First-principles data

Q: What does transition-state theory on ωB97M-V//r²SCAN+rVV10 give for SiH4 adsorbed on Si(110):H with one Si–H bond per top-layer atom (1.25 nm² cell) (remark: not checked against measurements)?
A: The log10 of the rate coefficient for molecular desorption in s⁻¹ at 150 °C is 12.4, the log10 of the rate coefficient for molecular desorption in s⁻¹ at 250 °C is 12.6, the log10 of the rate coefficient for molecular desorption in s⁻¹ at 350 °C is 12.8 and the log10 of the rate coefficient for molecular desorption in s⁻¹ at 450 °C is 12.8.

Task: estimate the HSE06 on r²SCAN geometries result for an In atom (bonded to 6 O; 3.60 Å from the defect) at interstitial H (charge +1; as a hydroxyl; nearest metals Ga at 2.3 Å, Ga at 2.7 Å, In at 2.8 Å, Zn at 2.9 Å and In at 3.0 Å) in a-InGaZnO4 cooled at a rate of 3 × 10¹² K/s (remark: such values missed their lab check, which had only other elements; a learned potential made the glass; includes a lasting rearrangement of the glass).
Answer: C_Q(¹¹⁵In) 213 MHz

Task: estimate the ωB97M-V/C-PCM//B3LYP-D4 with no outer waters result for the exchange reaction C2H2O4 + [Ge(OH)5]⁻ ⇌ H2O + [Ge(C2O4)(OH)3(H2O)]⁻ in aq. solution (ligand, in any protonation state: oxalate) (remark: not checked against measurements, and ωB97M-V/SMD's mean absolute error on binding constants is 8.1 log units).
Answer: log K at 25 °C 13.9

Q: What does r²SCAN+rVV10 give for the etch step (*O)3Si(OH) + H2O(g) → (*O)2Si(OH)2 + *OH (H2O breaking the Si-O back bond) on α-cristobalite SiO2(101) with 4.9 Q3 silanols per nm² (1.63 nm² cell) (remark: not checked against measurements)?
A: The binding energy of the reactant on the surface before reaction (negative if bound) is -0.73 eV, the reaction energy relative to the separated reactants is 0.30 eV and the lowest reaction energy found among the sites, separated reactants to product is -0.16 eV.

Q: What does PBEsol ΔSCF on r²SCAN+rVV10 geometries give for a surface Ti atom (bonded to 5 N, and to N of the adsorbate; 0.1 Å below the adsorbate-free surface's top heavy atom) beside intact adsorbed imidazole on bare TiN(100) (coverage 0.86 per nm²) (remark: its lab check passed, but had no case like this; the hole is probably overscreened in this small cell)?
A: The Ti 2p3/2 CLS relative to the substrate component is 0.12 eV.

Task: estimate the HSE06 ΔSCF on r²SCAN+rVV10 geometries result for a Hf atom (in Cl2Hf; bonded to 2 Cl, and to 3 O of the surface) of the adsorbed product of the step HfCl3* → HfCl2* + Cl* (earlier: HfCl4 dissociates at its bond to Cl) on clean (-111) face of HfO2 in the monoclinic phase (coverage 0.76 per nm²) (remark: not checked against measurements; the product may have lower forms; less sure for a transition metal in a compound).
Answer: XPS chemical shift of Hf 4f7/2 vs. Hf bonded to 4 Cl in HfCl4(g) -2.59 eV

Task: estimate the ωB97M-V/SMD//B3LYP-D4 result for the first transition state in the aqueous cleavage of the Si-N bond of Si(OSiH3)(NH2)2-NHSiH3 (a cluster model of silicon oxynitride) by water (3 further explicit waters, in pure water, associative path; at this point: Si-O forms).
Answer: Si-N Wiberg bond order (bond to the leaving group) 0.80, q_IAO(central Si) 1.82 e, IAO charge on the leaving N -1.20 e and Wiberg index of the developing Si···O bond 0.07

Task: estimate the B3LYP-D4/C-PCM result for the first transition state in the aqueous cleavage of the Sn-O bond of Sn(OH)3-OIn(OH)2(H2O) (a cluster model of an oxide of In, Ga, Zn or Sn, such as IGZO or ITO) by H2O2 (keeping its O-O bond) (3 further explicit waters, etchant at 1 mol/L, a path on which the metal first binds the new group; at this point: Sn-O forms).
Answer: internuclear distance of the scissile Sn–O bond to the leaving group 2.102 Å, magnitude of the imaginary vibrational frequency 77 1/cm, forming Sn–O bond distance 3.322 Å and angle of the bond being formed to the leaving-group bond 84 °

Q: What does optB88-vdW//r²SCAN+rVV10 give for the reaction C6H15O3Si* + H2 → Si(nPr)(OMe)3 + H* at a full inhibitor layer of trimethoxy(propyl)silane (bound by Si(nPr)(OMe)3 → SiC6H15O3* + ½ H2; 1.9 per nm²) on bare Ru(0001) (1.57 nm² cell) (remark: r2SCAN+rVV10 missed its lab check on layers' densities and losses; a barrierless path may exist; a higher saddle may lie on the way; the adsorbed molecule has a nearly broken bond; the reference surface relaxed to a lower form)?
A: The activation energy E_a referenced to the adsorbed state is 0.04 eV.

Task: estimate the a mean-field microkinetic model on optB88-vdW//rev-vdW-DF2 (worse than guessing on published processes) result for thermal atomic layer deposition of CoSi from CoH(PF3)4 followed by SiH2Cl2 on the mixed Co/Si-terminated CoSi(100) surface (doses: 10 Pa for 2 s then 100 Pa for 10 s, with 5 s purges) (remark: this model missed its lab check; growth from the precursor alone may be false; no growth of CoSi, with solid SiP favoured; that may be false, as this functional puts deposition too far uphill; not yet steady).
Answer: net growth per cycle (GPC) of Co at 100 °C 0.00 atoms/nm² and net growth per cycle (GPC) of Si at 100 °C 0.00 atoms/nm²

Task: estimate the r²SCAN on r²SCAN+rVV10 geometries result for a surface Mo atom (bonded to O and 10 Mo, and to C of the adsorbate; 1.0 Å below the adsorbate-free surface's top heavy atom) beside intact adsorbed tricarbonyl(2,3-dimethylbutadiene)ruthenium on Mo(110)-(2×1)-O (θ = 1/2, 3-fold hollow sites) (coverage 0.89 per nm²) (remark: at best metastable, as a reacted form is lower).
Answer: ground-state QTAIM charge of Mo 0.71 e and q_Bader(Mo) with the core hole (hole charge included) 0.25 e